Simulation summary

- X2-scandium monosilicate: r2SCANh, of the electrons alone, at long wavelengths linear birefringence 0.026, index of refraction (n) 1.860 [measured: refractive index 1.82 (monoclinic C2/c, single crystal, least principal value)]
- layered lithium niobite: r2SCANh, of the electrons alone, at long wavelengths linear birefringence 1.332, index of refraction (n) 2.841
- Cu$_2$GaAlS$_4$ (I$\bar{4}$): HSE06, of the electrons alone, at long wavelengths linear birefringence 0.012, index of refraction (n) 2.411
- AgCdAlTe3 (Cm): r2SCAN, of the electrons alone, at long wavelengths linear birefringence 0.030, index of refraction (n) 2.776
- Sr$_2$Si$_5$N$_8$ (Pmn2$_1$): r2SCAN, of the electrons alone, at long wavelengths linear birefringence 0.020, index of refraction (n) 2.065
- Ti$_3$SnO$_8$ (P2): HSE06, of the electrons alone, at long wavelengths linear birefringence 0.138, index of refraction (n) 2.301
- Sc$_2$HfO$_5$ (Pnma): r2SCAN, of the electrons alone, at long wavelengths linear birefringence 0.048, index of refraction (n) 2.266
- Cu$_4$Mg$_2$V$_6$O$_{21}$ (P1): HSE06, on the structure from r2SCAN+U, of the electrons alone, at long wavelengths linear birefringence 0.124, index of refraction (n) 1.946